First-principles data

MS-PBEl gives F$_7$KLuY [#38] a ΔE$_f$ of -3.78 eV/atom.

TM predicts that BaLa$_2$RuY [#123] has a ΔE$_f$ of -0.02 eV/atom.

SevenNet-0 (machine-learned potential) predicts that F$_2$GdO$_2$Y [#12] has a ΔE$_f$ of -3.84 eV/atom.

vdW-DF3-opt1 gives Hf2MoPd [P4/mmm] a ΔE$_f$ of -0.48 eV/atom.

DFT (r2SCAN) predicts that Mg$_2$STe$_3$Zn$_2$ [#25] has a ΔE$_f$ of -0.89 eV/atom.

hybrid DFT (HSE06) predicts that Mg$_4$N$_6$PSb [#8] (remark: doubtful: it includes the strain energy of another functional's geometry) has a ΔE$_f$ of -0.68 eV/atom.

RPA@r2SCAN gives In$_3$S$_2$Te$_2$ [#12] (remark: doubtful: it includes the strain energy of another functional's geometry) a ΔE$_f$ of -0.51 eV/atom.

vdW-DF-cx predicts that Cd$_2$Mg$_3$Se$_6$Zn [#1] has a ΔE$_f$ of -0.93 eV/atom.

DFT (PBEsol) gives CHfN$_3$Ti$_3$ [#107] a ΔE$_f$ of -1.67 eV/atom.

MACE-MPA-0 (machine-learned potential) predicts that GeLa$_2$Rh$_3$ [#166] has a ΔE$_f$ of -0.86 eV/atom.

DFT (PBEsol) gives AuCu$_2$Li [#123] a ΔE$_f$ of -0.19 eV/atom.

WC gives YAl2Ga2 [I4/mmm] a ΔE$_f$ of -0.27 eV/atom.

DFT (r2SCAN) predicts that Al5P4Sb [Cm] has a ΔE$_f$ of -0.61 eV/atom.

WC predicts that SrInN [P4/nmm] has a ΔE$_f$ of -0.73 eV/atom.

hybrid DFT (HSE06) gives ordered CGe$_{0.4}$Si$_{0.6}$ [#44] (remark: doubtful: it includes the strain energy of another functional's geometry) a ΔE$_f$ of 0.76 eV/atom.

DFT (PBEsol) gives Hf$_2$N$_4$Nb$_3$ [#164] a ΔE$_f$ of -1.41 eV/atom.